Calculated properties

Ba2FeO5Tl (010) (No. 15)
functional: r²SCAN+U
remark: may be polar
E_surf: 1.00 J/m2

CsErO2 (P63/mmc)
functional: r²SCAN+rVV10
density: 7.77 g/cm³
ΔE vs. competing phases: -40 meV/atom

GaInTe (No. 156)
functional: r²SCAN+rVV10
magnetic moment: 0.00 μB per atom

Al2NSc6 (311) (No. 225)
functional: r²SCAN
vacuum work function: 3.37 eV

GaLaSe2 (No. 6)
functional: AMSET without the carriers' screening of phonons (r²SCAN's bands fitted to HSE06's, with spin-orbit coupling)
POP share of the total hole scattering rate at 600 K (pure crystal): 97 %
AMSET p-type PF_best/PF_worst at 600 K and the optimal doping for the best axis: 2.3
maximum p-type power factor along the best axis at 600 K from AMSET: 17.8 μW/(cm K²)
p-type conductivity at p = 10¹⁹ cm⁻³ and 600 K (AMSET): 53 S/cm
AMSET carrier mobility at a p-type doping level of 10¹⁹ cm⁻³ and T = 600 K: 33 cm²/(V s)

stannite-type CdCu2GeTe4, temperature: 300, mass of: Cd, mass: 9.0
functional: Boltzmann equation in r²SCAN+rVV10, with Cd's mass set to 9
r2SCAN Boltzmann-transport lattice thermal conductivity κ_lat at room temperature, averaged over x, y and z, with the mass of one element artificially changed: 6.55 W/m·K
lattice thermal conductivity along the most conductive direction at room temperature (BTE, r2SCAN, atomic mass of one element changed): 7.14 W/m·K
smallest principal component of the lattice thermal conductivity tensor at room temperature from the Boltzmann transport equation with r²SCAN and a modified mass for one element: 5.36 W/m·K
ratio of maximum to minimum directional lattice thermal conductivity at room temperature from the Boltzmann transport equation with r2SCAN and an altered atomic mass for one element: 1.33
isotopically pure average lattice thermal conductivity at room temperature (r2SCAN, BTE, one element's mass changed): 6.68 W/m·K
mean relative phonon linewidth at room temperature (BTE, r2SCAN, one element's mass changed): 1.36 %

Ge3La5 (No. 193)
functional: r²SCAN
heat of formation: -0.81 eV per atom

Bi4Rb3Tl7 (No. 12)
functional: r²SCAN+rVV10
heat of formation: -0.23 eV per atom

Ti4ON (I41md), (101) surface
functional: r²SCAN
E_surf: 1.93 J/m2

Ruddlesden–Popper O7Sn2Sr3 (No. 36), temperature: 300
functional: Boltzmann equation in the hybrid HSE06
average lattice thermal conductivity at room temperature from the Boltzmann transport equation (HSE06): 2.67 W/m·K
phonon thermal conductivity κph in the direction where it is lowest, from the Boltzmann equation with HSE06 at room temperature: 2.31 W/m·K
anisotropy factor κ_lat(max)/κ_lat(min) at room temperature from the BTE with the HSE06 hybrid functional: 1.28
phonon ⟨Γ/ω⟩ at room temperature (HSE06, BTE): 3.68 %
proportion of lattice thermal conductivity due to interband phonon tunnelling at room temperature (Boltzmann transport, HSE06): 21.22 %

InTe2Y3 (103) (No. 71)
functional: r²SCAN+rVV10
E_surf: 0.76 J/m2

BaAu2SiSe4 (I222)
functional: r²SCAN
density: 6.53 g/cm³
ΔE vs. competing phases: 7 meV/atom
cohesive energy: 3.82 eV per atom

Rh2Se3 (No. 60)
functional: G0W0 from r²SCAN
inelastic lifetime τ of 2 eV electrons in the G0W0 approximation: 9.3 fs
inelastic mean free path of electrons at 2 eV from one-shot GW: 2.8 nm
inelastic mean free path of electrons at 5 eV from one-shot GW: 1.4 nm
G0W0 quasiparticle lifetime of holes 2 eV below the Fermi level: 12.1 fs
inelastic mean free path (IMFP) of 2 eV holes from G₀W₀: 1.6 nm

Ag3Hg2In3Te8 (P-4)
functional: r²SCAN
incompressibility: 41 GPa

In2TeS4 (I4/m)
functional: HSE06 with spin-orbit coupling where it matters, over all directions
effective mass of electrons: 0.33 mₑ

Ca2CdPd2 (No. 15)
functional: phonons alone in r²SCAN, at 300 K
electron mean free path at room temperature: 11.7 nm
phonon-limited electrical resistivity at room temperature (r2SCAN, including any spin-orbit correction): 16.06 μΩ cm

GeZr (No. 63)
functional: r²SCAN
shear elastic modulus: 72 GPa
Young modulus: 182 GPa

NaSrAs (P-62m)
functional: ensemble Monte Carlo (on r²SCAN's valleys corrected by HSE06)
(v_peak − vd(2E_peak))/v_peak for electrons: 30 %
electron vd,max: 1.33 10⁷ cm/s
field required for 90% of maximum electron velocity: 28 kV/cm
MC-simulated electron mobility μn along the applied field: 490 cm²/(V s)
electron peak-velocity field: 37 kV/cm
average electron energy at 100 kV/cm: 0.668 eV

Cl6Sr2V (No. 14)
functional: r²SCAN+U
heat of formation: -2.43 eV per atom

CuLuS2 (No. 156)
functional: r²SCAN
r2SCAN-calculated ε_inf: 7.61

AgLaPt (No. 63)
functional: r²SCAN
atomic volume: 23.4 A^3/atom

CdSe4Zn3 (No. 215)
functional: r²SCAN
r2SCAN-calculated ε_inf: 6.44

ClO3SnTb (No. 12)
functional: HSE06, on the structure from r²SCANh
optical dielectric constant ε∞ calculated with HSE06: 3.49

Fe2VSi (Fm-3m)
functional: r²SCAN+DMFT at 600 K with a fixed double counting
remark: with mostly assumed scattering
paramagnetic DMFT electronic thermal conductivity at 600 K: 12.9 W/m·K

O13RaTi6 (No. 2)
functional: r²SCANh
calculated smallest direct gap: 4.05 eV
calculated band gap with SOC: 3.99 eV
density: 5.17 g/cm³
ΔE vs. competing phases: 0 meV/atom

CdF6Sn (No. 148)
functional: r²SCAN
density: 4.78 g/cm³
ΔE vs. competing phases: -72 meV/atom
cohesive energy: 3.85 eV per atom

IrO7Y3 (No. 63)
functional: r²SCAN
shear elastic modulus: 70 GPa
Young modulus: 186 GPa

Hf3Os (I-42m)
functional: r²SCAN
heat of formation: -0.32 eV per atom

In2N3Zr5 (No. 166)
functional: linear response in r²SCAN
λep (r2SCAN): 0.49

rocksalt NdSe
functional: GGA-PBEsol
line resistivity at 8 nm linewidth and 300 K (square cross-section): 34.6 μΩ cm

pyrochlore Hf2O7Y2 (111) (No. 227)
functional: r²SCAN
remark: may be polar
E_surf: 1.60 J/m2

Ga2PSb (No. 160)
functional: Boltzmann equation in r²SCAN
remark: without scattering by electrons
ratio of κL in the most conductive direction to that in the least conductive at room temperature (Boltzmann transport, r²SCAN): 1.17
κ_lat along the lowest-conductivity axis (T = 300 K, BTE, r²SCAN): 22.61 W/m·K
r2SCAN direction-averaged lattice thermal conductivity κL at room temperature: 25.1 W/m·K